Simulation summary

Calculations on wurtzite Al0.67Sc0.33N with Mg on 12.5% of the cation sites and compensating vacancies on 4.17% of the N sites (stress-free, one quasi-random Al26Sc16Mg6N46 cell) with r²SCAN+rVV10 yield a cell volume divided by the number of cation sites of 23.53 Å³, a unit-cell c/a ratio of 1.468 and a mean dimensionless internal parameter, u of 0.4132.

Calculations on LiPtAl2 (Fm-3m) (r2SCAN structure) with HSE06 + Boltzmann transport with a constant relaxation time (remark: the same calculation in r2SCAN missed its lab check on Hall coefficients for a constant mean free path) yield an ordinary Hall effect (OHE) coefficient at 295 K (weak field, negative for electrons) of 1.76 ×10⁻¹⁰ m³/C.

Calculations on the gas-phase reaction AsCl2(hmds) → AsCl2 + hmds (hmds: bis(trimethylsilyl)amido) with PBE0-D3(BJ) yield an interatomic distance from arsenic to the nitrogen atom of the leaving ligand in the reactant of 1.807 Å, a total Wiberg-Mayer bond order to the leaving ligand of 1.01, a k_rel (relaxed force constant) of the bond undergoing dissociation of 342 N/m, a net Bader charge on the leaving group in the reactant of -0.41 e and an electronic dissociation energy to unrelaxed fragments of 333 kJ mol⁻¹.

With PBEsol + Landauer transport, we obtain for the (21-34) twin boundary in hcp Os (remark: the same calculation in r2SCAN missed its lab check) a specific resistance (resistance × area) of 0.885 fΩ m², a R̄ of 55.9 % and a Landauer conductance per unit cross-sectional area of 0.6318 ×10¹⁵ S/m².

With r2SCAN, we obtain for a H interstitial next to a native O interstitial in alpha-quartz silica (P3221) (charge +1, C1 symmetry, atom: the defect's O, with 1 H and 1 O as neighbours) an ω_E (stiffest axis, all other atoms clamped) of 885 1/cm, a single-atom vibrational frequency along the axis of intermediate stiffness with all other atoms frozen of 686 1/cm and a lowest vibrational wavenumber from the single-atom partial Hessian (all other atoms frozen) of 257 1/cm.

With LAK, we obtain for Li2PdAl (F-43m) (remark: not checked against measurements) a ρ₀ × λ, isotropic constant electron mean free path of 8.21 ×10⁻¹⁶ Ω m².

Calculations on sodium interstitial in amorphous Si4O5N2 (charge 0, mean over cells' lowest sites) with HSE06 on r²SCAN geometries (remark: not checked against measurements; a learned potential made the glass; charge or spin leaves the guest in some cells) yield a solution energy referenced to the isolated Na atom of -1.82 eV.

Calculations on CHNH adsorbate on NbSi2(10-12), Si-terminated with rev-vdW-DF2 yield an intramolecular N–H bond length of the adsorbed species of 1.02 Å.